{"formula": "Ir3Ga5", "sg": "P-4n2", "xc": "r2SCAN", "density of states at the Fermi level [per eV per atom]": 0.067}
{"formula": "monoclinic Tl2PuI2Br4", "sg": "C2/m", "xc": "r²SCAN+U", "nearest-neighbour Pu–Br distance [angstrom]": 2.77, "nearest-neighbour Pu–I distance [angstrom]": 3.00, "nearest-neighbour Tl–Br distance [angstrom]": 3.37}
{"formula": "monoclinic Pd3Zn2In2", "sg": "C2/m", "xc": "r2SCAN", "reflectance at a wavelength of 450 nm [%]": 42, "reflectance at a wavelength of 550 nm [%]": 53, "reflectance at a wavelength of 633 nm [%]": 68, "reflectance at a wavelength of 650 nm [%]": 71}
{"formula": "CaInGa4", "sg": "P6/mmm", "xc": "r2SCAN", "spectral width of the indefinite-permittivity range [eV]": 0.00, "mean ε2 over 800–2500 nm (interband only, no Drude term)": 72}
{"formula": "cubic K4CdNp3O12", "sg": "Im-3m", "xc": "r²SCAN shifted to the HSE06 gap", "direct-transition absorption onset at α = 10 × 10⁴ cm⁻¹ [eV]": 4.48, "α_direct at λ = 589 nm [per μm]": 0.00, "limiting efficiency of a 0.5-micrometre-thick solar cell based on the direct absorption spectrum [%]": 0.0}
{"formula": "orthorhombic FeRh5Ir6", "sg": "Immm", "case": "193Ir Mössbauer spectrum", "xc": "r2SCAN", "⟨δ⟩ relative to Ir metal [mm/s]": 0.48}
{"formula": "Y4SnSb2Se", "sg": "P2/m", "xc": "r²SCAN+rVV10", "number of 4d electrons per yttrium atom in filled states": 2.0, "DOS-weighted average of E − EF over occupied Y 4d states [eV]": -2.57, "number of 5s electrons per tin atom in filled states": 1.4, "DOS-weighted average of E − EF over occupied Sn 5s states [eV]": -7.11, "number of 5p electrons per tin atom in filled states": 3.2, "DOS-weighted average of E − EF over occupied Sn 5p states [eV]": -1.45}
{"formula": "ZnCoP2O7", "sg": "P21/c", "xc": "r²SCAN+U shifted to the HSE06 gap", "refractive index along c* at a wavelength of 589 nm": 1.70, "index of refraction along a at a wavelength of 589 nm": 1.72, "refractive index nb at 589 nm": 1.73}
{"formula": "triclinic BaCo2(P2O7)2", "sg": "P-1", "xc": "r²SCAN+U", "average net Bader charge per Ba atom [e]": 1.72, "average net Bader charge per Co atom [e]": 1.90, "average net Bader charge per P atom [e]": 3.88, "average net Bader charge per O atom [e]": -1.50}
{"formula": "Pt3Zn8", "sg": "C2/m", "xc": "r2SCAN", "interband part of Im ε(ω) at a photon energy of 3 eV": 14, "interband part of Im ε(ω) at a photon energy of 5 eV": 7.6}
{"formula": "hexagonal V4ZnC2Sb", "sg": "P-6m2", "xc": "r2SCAN", "remark": "metallic, and in good metals electrons carry most of the heat", "electronic thermal conductivity at room temperature from the Wiedemann–Franz law (PBEsol) [W/m·K]": 8.2, "B/G ratio": 1.90, "longitudinal acoustic velocity [km s⁻¹]": 6.23, "shear sound velocity [km s⁻¹]": 3.46, "average sound speed v_avg [km s⁻¹]": 3.85, "Debye temperature θD [K]": 491, "κL,min [W/m·K]": 1.3}
{"formula": "Sr2CaPtO6", "sg": "P21/c", "xc": "r2SCAN", "platinum site moment [μB]": 0.62}
{"formula": "orthorhombic CaAu10Al2", "sg": "Fmmm", "xc": "r2SCAN", "cell volume per atom [Å³ per atom]": 18.8}
{"formula": "cubic InTaF6", "sg": "Fm-3m", "xc": "r2SCAN", "number of 2p electrons per fluorine atom in filled states": 5.5, "centroid of the occupied F 2p PDOS (E_VBM = 0) [eV]": -4.18}
{"formula": "tetragonal AuInCl4", "sg": "I-4", "xc": "HSE06", "theoretical band gap [eV]": 2.97}
{"formula": "orthorhombic YTe3 (yttrium tritelluride)", "sg": "Cmcm", "xc": "r²SCAN+rVV10", "position of the reflectivity dip [nm]": 480, "minimum reflectance of the dip [%]": 28}